Simulation summary

Zr2GeN4 [Fd-3m, no. 227] by r²SCAN -> net spin moment 0.00 μB per atom
In2Cu2O5 [Pna2_1, no. 33] by r²SCAN+U -> net spin moment 0.00 μB per atom